First-principles data

V$_{3}$RhMg$_{2}$O$_{8}$ in R$\bar{3}$m by r2SCAN -> formation energy -2.44 eV per atom
V3Ru in Fm-3m by r2SCAN -> formation energy -0.33 eV per atom
Zn2Sn5Te8 in R-3m, (0001) surface by r2SCAN -> surface energy 0.07 J/m²
Zn$_{3}$CdS$_{4}$ in Pmn2$_{1}$, P replacing S (P$_{S}$) by the study of a defect (r2SCAN+rVV10, against HSE06's band edges, with one trapped carrier's self-interaction removed) -> defect's formation energy in mid-gap, under the growth that favours it 0.83 eV